With DFT-HSE06, we obtain for a neutral Al vacancy (V_Al) (site 2 of 5) in Al₅GaP₃As₃ [P3m1] (supercell of 48 atoms) (remark: doubtful: the moment doesn't fit the electron count, so bands are partly filled on this k-mesh) a calculated maximum bandgap in the neighbourhood of the Fermi energy of 0.517 eV, a calculated gap between the highest occupied and lowest unoccupied levels of 0.000 eV, a total spin moment per cell of 1.999 μB and a maximum local spin moment of 0.232 μB.

Calculations on a neutral Si-on-Ge antisite in GeSiN2O [Cm] (30-atom cell) with DFT-PBEsol yield a calculated maximum bandgap in the neighbourhood of the Fermi energy of 3.658 eV and a calculated gap between the highest occupied and lowest unoccupied levels of 3.658 eV.